DFT results

DFT-r2SCAN predicts that HgCr2Se3S [Imm2] has a volume per atom of 21.8 Å³ per atom.
r2SCAN+rVV10 predicts that NaLiCo3S4 [P3m1] has a total magnetic moment per atom of 0.00 μB per atom.
PBEsol, harmonic gives Co2VO4 [Fd-3m] a lowest Γ-point optical phonon frequency (PBEsol, negative if imaginary) of 122 cm^-1, a GGA-PBEsol frequency of the top Gamma-point phonon excluding the LO shift of 674 cm^-1, a lowest cell-doubling zone-boundary phonon frequency from PBEsol (imaginary frequencies given as negative) of 55 cm^-1, a PBEsol minimum phonon frequency ω_min (negative if imaginary, otherwise set to 0) of 0 cm^-1, an upper edge of the PBEsol phonon spectrum of 705 cm^-1 and a centroid of the PBEsol phonon density of states of 320 cm^-1.
DFT-HSE06 gives matlockite-type LaOCl a calculated E_gap of 5.71 eV.